| Crystal | System | Theory | Remark | (0/-1) charge transition level above the a-InGaZnO4 VBM [eV] |
|---|---|---|---|---|
| near-interface Zn_Si in an a-SiO2/a-InGaZnO4 stack | 5.7 Å into the amorphous SiO2 from interface 2, at a site bonded to 4 O | TASK | one site in one model; a metastable level in HSE06; involves a charge at which the stack's own anions bond to each other; the same calculation in HSE06 missed its lab check | 0.71 |